Calculated properties

V$_{2}$EuK$_{3}$O$_{8}$ (P2$_{1}$/m, no. 11) | DFT-r2SCAN | specific heat at constant volume at 298 K 0.554 J/(g K)
cotunnite-type CaF$_{2}$ | DFT-r2SCAN | specific heat at constant volume at 298 K 0.835 J/(g K)
CaC$_{2}$O$_{2}$N$_{2}$ (R3c, no. 161) | DFT-r2SCAN | specific heat at constant volume at 298 K 0.764 J/(g K)
CoLi$_{2}$GeS$_{4}$ (Pc, no. 7) | DFT-r2SCAN | specific heat at constant volume at 298 K 0.633 J/(g K)
ScZn$_{2}$SbO$_{6}$ (R3, no. 146) | DFT-r2SCAN | specific heat at constant volume at 298 K 0.487 J/(g K)
Sn2GeF6 (P-1) | DFT-r2SCAN | specific heat at constant volume at 298 K 0.477 J/(g K)
CaBiSbO6 (P-31c) | DFT-r2SCAN | specific heat at constant volume at 298 K 0.367 J/(g K)
dolomite-type BaSnB$_{2}$O$_{6}$ | DFT-r2SCAN | specific heat at constant volume at 298 K 0.432 J/(g K)
BaF$_{3}$ (Pmmn, no. 59) | DFT-r2SCAN | specific heat at constant volume at 298 K 0.475 J/(g K)
clinohedrite (CaZnSiO$_{4}$·H$_{2}$O) | DFT-r2SCAN | specific heat at constant volume at 298 K 0.712 J/(g K)
RhPTe (P213) | DFT-r2SCAN | specific heat at constant volume at 298 K 0.257 J/(g K)
Ba2TmInSe5 (#36) | r2SCAN+rVV10 | specific heat at constant volume at 298 K 0.228 J/(g K)